| formula | space group | functional | result |
|---|---|---|---|
| ordered Mg2In0.5Ga0.5 | P4/mmm | DFT-r2SCAN | In 5s electron count per atom (filled states) 1.7; centroid of the occupied In 5s PDOS (EF = 0) -5.68 eV; In 5p electron count per atom (filled states) 3.6; centroid of the occupied In 5p PDOS (EF = 0) -1.78 eV; Ga 4s electron count per atom (filled states) 1.6; centroid of the occupied Ga 4s PDOS (EF = 0) -6.30 eV |
| WMn2P12 | C2/c | DFT-HSE06 | calculated smallest direct gap 0.98 eV; calculated energy gap including spin-orbit interaction 0.52 eV; calculated minimum direct band gap with spin-orbit coupling 0.97 eV |
| VRh4Pt2 | C2/m | DFT-r2SCAN | mean imaginary part of the interband dielectric function from 800 to 2500 nm 118 |
| Y3MgZn2 | P4/mmm | DFT-r2SCAN | wavelength of the reflectance dip 420 nm; reflectance at the local minimum of the reflection spectrum 47 % |
| Mg14CoMnO16 | Pmmm | r²SCAN+U | dNN(Mg–O) 2.05 Å; dNN(Co–O) 2.08 Å; dNN(Mn–O) 2.11 Å |
| CsRb2KV2O7 | C2/m | DFT-r2SCAN | volume 19.6 A^3/atom |
| Y2Rh2Ir3B4 | Fmmm | DFT-r2SCAN | ωp 3.14 eV; root mean square (RMS) electron velocity on the Fermi surface 3.98 ×10⁵ m/s; resistivity–mean free path product (ρλ) 21.7 ×10⁻¹⁶ Ω m²; ħω_p,min 2.70 eV; maximum plasma energy ħω_p 3.77 eV; ρ0λ along the best axis 15.7 ×10⁻¹⁶ Ω m² |
| Ta2NbRh3 | P4/mmm | DFT-r2SCAN | single-crystal elastic constant C11 397 GPa; single-crystal elastic constant C12 149 GPa; single-crystal elastic constant C13 186 GPa; single-crystal elastic constant C33 410 GPa; single-crystal elastic constant C44 112 GPa; single-crystal elastic constant C66 31.5 GPa |
| Fe2Si | Pnma | DFT-r2SCAN | mean Bader effective charge QB of Fe 0.06 e; mean Bader effective charge QB of Si -0.12 e |
| Nb6MoRh | I4/mmm | DFT-r2SCAN | absorption cross section per unit volume of a small sphere in water from 400 to 700 nm 11 μm²/μm³; absorption cross section per unit volume of a small sphere in water from 700 to 1350 nm 3.1 μm²/μm³ |
| Ag2GeF6 | P2_1/c | r²SCAN with spin–orbit coupling | spin splitting of the valence band 0.00 meV; valence-band spin-splitting coefficient α 0.00 eV Å; SOC-induced conduction-band spin splitting 0.00 meV; k-linear conduction-band spin-splitting coefficient 0.00 eV Å |
| GaHf2Te4 | C2/m | r²SCAN+rVV10 | single-crystal elastic constant C44 26.3 GPa; single-crystal elastic constant C55 18.8 GPa; single-crystal elastic constant C66 20.4 GPa; single-crystal elastic constant C15 -1.9 GPa; single-crystal elastic constant C25 -2.6 GPa; single-crystal elastic constant C35 -9.3 GPa |